Calculated properties

With r2SCAN + Kubo-Greenwood on PBEsol geometries, we obtain for H randomly substituted for C in TiC (Fm-3m) (mean over directions with stationary atoms, defect-to-lattice-site ratio 2.9:100, or 6% of the carbon positions) (remark: not checked against measurements) a residual (zero-temperature) resistivity of 158 μΩ·cm and a specific residual resistivity of the defects ρ0/c of 55 μΩ cm per % of sites. With PBEsol + Kubo-Greenwood, we obtain for the amorphous phase of Al2Sc (simulated melt quench, clamped nuclei) (remark: the same calculation in r2SCAN missed its lab check on glasses; a learned potential made the glass) a ρ(T → 0) of 132 μΩ·cm. Calculations on Al randomly substituted for Cu in Cu (Fm-3m) (defect-to-lattice-site ratio 12.0:100, frozen ions, orientationally averaged) with LDA + Kubo-Greenwood on PBEsol geometries (remark: not checked against measurements) yield a residual (zero-temperature) resistivity of 8.7 μΩ·cm and a specific residual resistivity of the defects ρ0/c of 0.72 μΩ cm per % of sites. Calculations on antisite disorder in MoSi2 (I4/mmm) (long-range order parameter 0.76, where 1 is ordered and 0 random, atoms at rest, averaged over directions) with LDA + Kubo-Greenwood on PBEsol geometries (remark: not checked against measurements; the true value may be far higher, owing to localization; the host has few or slow carriers, so it may be off severalfold; run without spin, though such a defect may be magnetic) yield a residual (zero-temperature) resistivity of 395 μΩ·cm. Calculations on disorder due to antisite defects in Al3Ti (I4/mmm) (D0₂₂-type, degree of long-range order 0.00 on a scale from 0 (random) to 1 (ordered), no phonons, directionally averaged) with r2SCAN + Kubo-Greenwood on PBEsol geometries (remark: not checked against measurements; a cell changed shape, which a film might not allow) yield a residual (zero-temperature) resistivity of 115 μΩ·cm. Calculations on randomly placed O atoms on C sites in TaC (Fm-3m) (12.0 per 100 lattice sites, or 24% of the C sites, atoms at rest, averaged over directions) with r2SCAN + Kubo-Greenwood on PBEsol geometries (remark: not checked against measurements) yield a residual (zero-temperature) resistivity of 83.9 μΩ·cm and a specific residual resistivity of the defects ρ0/c of 7.0 μΩ cm per % of sites. Calculations on Al randomly substituted for Ni in Ni5Al3 (Cmmm) (mean over directions with stationary atoms, defect-to-lattice-site ratio 6.2:100, or 10% of the nickel positions) with LDA + Kubo-Greenwood on PBEsol geometries (remark: not checked against measurements; may be somewhat high, as the method gives the perfect crystal a resistivity too) yield a residual (zero-temperature) resistivity of 42.1 μΩ·cm and a specific residual resistivity of the defects ρ0/c of 6.7 μΩ cm per % of sites. With LDA + Kubo-Greenwood on PBEsol geometries, we obtain for C randomly substituted for Si in WSi2 (I4/mmm) (mean over directions with stationary atoms, defect-to-lattice-site ratio 5.8:100, or 9% of the silicon positions) (remark: not checked against measurements; over 15% unsure, as the sampled cells differ; the extrapolation to zero broadening is over 20% unsure; the host has few or slow carriers, so it may be off severalfold; many defects may have changed form on relaxing; some light atoms bonded to each other) a residual (zero-temperature) resistivity of 77.0 μΩ·cm and a specific residual resistivity of the defects ρ0/c of 13 μΩ cm per % of sites. Calculations on a random distribution of interstitial boron in Mo (Im-3m) (defect-to-lattice-site ratio 3.0:100, frozen ions, orientationally averaged) with PBEsol + Kubo-Greenwood (remark: not checked against measurements) yield a residual (zero-temperature) resistivity of 16.3 μΩ·cm and a specific residual resistivity of the defects ρ0/c of 5.4 μΩ cm per % of sites. Calculations on amorphous ScAl (melt-quenched, atoms at rest) with PBEsol + Kubo-Greenwood (remark: the same calculation in r2SCAN missed its lab check on glasses; not fully relaxed; a learned potential made the glass) yield a ρ(T → 0) of 177 μΩ·cm. With LDA + Kubo-Greenwood on PBEsol geometries, we obtain for a random distribution of interstitial hydrogen in Al3Sc (Pm-3m) (5.8 per 100 host sites, initial site from a DFT search, static lattice, directionally averaged) (remark: not checked against measurements; the extrapolation to zero broadening is over 20% unsure; the interstitials may not be on their most stable site; another site could change it twofold or more) a residual (zero-temperature) resistivity of 10.0 μΩ·cm and a specific residual resistivity of the defects ρ0/c of 1.7 μΩ cm per % of sites. Calculations on the amorphous phase of Mo30Si45O25 (simulated melt quench, clamped nuclei) with LDA + Kubo-Greenwood on PBEsol geometries (remark: the same calculation in r2SCAN missed its lab check on glasses; the true value may be far higher, owing to localization; such Si-rich glasses come out far too low; its elements have begun to separate, so it may depend on the cell's size; a learned potential made the glass) yield a ρ(T → 0) of 434 μΩ·cm.